Simulation summary

Q: What does GGA-PBEsol give for Ag4SiGeS6 (Cm)?
A: The strong-absorption onset (α = 10 μm⁻¹) is 1.730 eV, the reflectance at 589 nm is 26.11 %, the 589 nm refractive index is 2.952, the extinction coefficient at 589 nm is 0.602, the 193 nm refractive index is 2.124 and the extinction coefficient at 193 nm is 1.651.

Task: estimate the r²SCAN result for a neutral missing Sb atom in ordered Ga0.25Al0.75As0.5Sb0.5 (P-4m2) (supercell of 32 atoms).
Answer: mean radial shift ⟨Δr⟩ of the defect's first neighbours (negative if inward) -0.239 angstrom and maximum host-atom displacement Δr_max 0.439 angstrom

Q: What does r²SCAN give for Ag3ZnIn3(0001) surface (P6_3/mmc) (11.1 Å thin film)?
A: The density of states within about 0.2 eV of the Fermi energy is 0.391 states/eV per atom.

Q: What does DFT-LDA give for Cu7Zn2Ga2(0 1 0) surface (Imm2) (16.2 Å thin film)?
A: The WF is 4.6 eV.

Q: What does r²SCAN give for a Pt-for-Fe substitution in L12 Fe3Ga (x_Pt = 8.33%)?
A: The a is 3.680 angstrom, the average distance from the impurity site to the 12 nearest atoms is 2.642 angstrom and the ΔV_atom/V_atom is 3.265 %.

Task: estimate the r²SCAN result for an Ir-for-Ru substitution in SrRu2O6 (P-31m) (1-in-6 replacement) (remark: doubtful).
Answer: total spin magnetic moment of the cell 1 μ_B and maximum site-projected spin moment 1.571 μ_B

Q: What does r²SCAN give for a Ta-for-Cr substitution in FrCrN2 (Fd-3m) (1-in-8 replacement) (remark: doubtful)?
A: The substitutional energy is -1.7 eV.

Q: What does BEEF-vdW give for the (110) surface of ZrNi2Sn (Fm-3m) (6.6 Å film)?
A: The WF is 4.3 eV.

Task: estimate the rev-vdW-DF2 result for Mg9LaRh3 (P-1).
Answer: density of states within about 0.4 eV of the Fermi energy 0.641 states/eV per atom

Task: estimate the r²SCAN result for neutral antisite Ga on the Nb sublattice in ordered NbGa1.5Al1.5 (P-4m2) (supercell of 32 atoms).
Answer: mean radial shift ⟨Δr⟩ of the defect's first neighbours (negative if inward) 0.024 angstrom and maximum host-atom displacement Δr_max 0.090 angstrom

Task: estimate the HSE result for the neutral Cl self-interstitial in K2NaSbCl6 (R3) (supercell of 30 atoms).
Answer: computed largest E_g near the Fermi energy 2.949 eV, computed HOMO-LUMO gap 0.901 eV, total spin magnetic moment of the cell 1 μ_B and maximum site-projected spin moment 0.215 μ_B

Q: What does TPSS give for a 2D form of SbP (R3m) (5 monolayers)?
A: The computed VBM–CBM gap is 0.0 eV.

Task: estimate the GGA-PBEsol result for a C-for-N substitution in ordered Sr2NBr0.5I0.5 (R-3m) (1-in-8 replacement).
Answer: total spin magnetic moment of the cell 1 μ_B

Task: estimate the optB88-vdW result for ordered TiTa0.5Nb0.5RuAl5 (I4/mmm).
Answer: density of states within about 0.4 eV of the Fermi energy 0.660 states/eV per atom and ΔH_mix relative to TiTaRuAl5 (P4/mmm) and TiNbRuAl5 (P4/mmm) -0.220 meV atom⁻¹

Q: What does r²SCAN give for TaNbCN(11-20) surface (P3m1) (6.0 Å thin film)?
A: The E_surf is 2.9 J/m^2.

Task: estimate the HISS result for ordered Ga0.6Al0.4P0.6Sb0.4(1 0 0) surface (Imm2) (8.1 Å thin film).
Answer: computed min. direct gap 1.867 eV

Task: estimate the r2SCAN+rVV10 result for a Co-for-Al substitution (site 1 of 3) in TaRh4Al5 (P4/mmm) (1-in-20 replacement).
Answer: density of states within about 0.4 eV of the Fermi energy 0.284 states/eV per atom, spin polarization around the Fermi energy -3.56 %, total spin magnetic moment of the cell 2.586 μ_B and maximum site-projected spin moment 2.141 μ_B

Q: What does HISS give for a neutral missing In atom in a sheet of InTe (supercell of 36 atoms)?
A: The computed largest E_g near the Fermi energy is 1.408 eV, the total spin magnetic moment of the cell is 1 μ_B and the maximum site-projected spin moment is 0.086 μ_B.

Q: What does HSE give for Rb2NiCl5(1 0 0) surface (I4mm) (7.0 Å thin film)?
A: The computed VBM–CBM gap is 1.9 eV.

Task: estimate the DFT-LDA result for Ta5Cu (P-1).
Answer: density of states within about 0.4 eV of the Fermi energy 0.861 states/eV per atom

Task: estimate the HSE result for S substituting for Se (site 2 of 2) in Ag2HgSiSe3Te (Cm) (1 in 12).
Answer: computed largest E_g near the Fermi energy 0.847 eV and computed HOMO-LUMO gap 0.847 eV

Task: estimate the GGA-PBEsol result for ordered RbCl0.8I0.2(1 1 0) surface (C2/m) (13.4 Å thin film).
Answer: IP 5.4 eV

Task: estimate the MACE-MPA-0 (machine-learned potential) result for ordered ScAs0.375P0.125Sb0.5 (I4/mmm).
Answer: ΔE_f -1.1 eV per atom

Task: estimate the GGA-PBEsol result for HfZr2MoC4(0 1 0) surface (C2/m) (6.4 Å thin film).
Answer: E_surf 3.2 J/m^2

Task: estimate the HSE result for neutral antisite Ga on the Sb sublattice (site 6 of 7) in In3Ga3AlSb7 (Cm) (supercell of 42 atoms).
Answer: computed HOMO-LUMO gap 0.000 eV

Task: estimate the HSE result for LiInS2(1 0 0) surface (Pna2_1) (13.8 Å thin film).
Answer: conduction band minimum below the vacuum level 3.8 eV

Q: What does r²SCAN give for La2MnAuN (P4/mmm)?
A: The a is 5.263 angstrom and the lattice parameter c is 3.912 angstrom.

Task: estimate the HSE result for a neutral Te-on-Se antisite in Cd3Se2Te (I-4m2) (30-atom cell).
Answer: computed largest E_g near the Fermi energy 1.366 eV and computed HOMO-LUMO gap 1.366 eV

Q: What does r²SCAN give for Ni3Ag6InSb (Cm) (remark: doubtful: it includes the strain energy of another functional's geometry)?
A: The ΔH_mix relative to Ni3Ag6In2 (C2/m) and Ni3Ag6Sb2 (C2/m) is -0.553 meV atom⁻¹.

Q: What does GGA-PBEsol give for Ti6C2O(0 0 1) surface (P4_2/mnm) (13.7 Å thin film)?
A: The WF is 3.3 eV.

Q: What does r2SCAN-L give for the (001) surface of Ba2AgO4 (I4/mmm) (19.3 Å film)?
A: The E_surf is 0.5 J/m^2.

Task: estimate the GGA-PBEsol result for a (11-20)-oriented film of AgInSe2 (thickness ≈ 9 Å, indices referred to the ordered cell, Te substituted for the outermost Se).
Answer: IP 5.3 eV